InGaZnO4 with an amorphous structure, O atom (neighbours Ga at 1.79 Å (which has 4 O), Zn at 1.93 Å (4 O), Zn at 1.94 Å (4 O)), pristine, quenched model 8, 1 eV broadening, energies calibrated against the measured ZnO peak | LAK with a full core hole on r2SCAN geometries (remark: not checked against measurements; a learned potential made the glass) | O K-edge absorption intensity at the top of peak 1 of 3 (as a cross section): 0.90 Mb | O K-edge XAS peak cross-section (peak 2 of 3): 1.00 Mb | σ_abs at the 3rd of 3 O K-edge peaks: 0.36 Mb